First-principles data

Compound & Case & Functional & Remark & Result \\
\hline
Si dopant in an asymmetrical Σ9 [1-10] (111)/(-1-15) tilt grain boundary of FCC Cu & one solute atom per 1.00 nm² & PBEsol & only its sign in r2SCAN was checked against measurements & Rice-Wang change in the work of separation per solute atom (negative if embrittling) (solute at its most stable site on either fracture surface) -0.17 eV \\
Ga at the Mo/TiN coincidence phase boundary, (110) plane of Mo against the Ti-terminated (111) plane of TiN & one solute atom per 0.98 nm², matched at 14:13 surface cells, rotated by 0.8°, TiN strained by 0.2% and -2.7% & RPBE & the same calculation in r2SCAN missed its lab check; an idealized interface, with no sites tried inside the TiN & Rice-Wang change in the work of separation per solute atom (negative if embrittling) (solute on the TiN fracture surface) -0.13 eV \\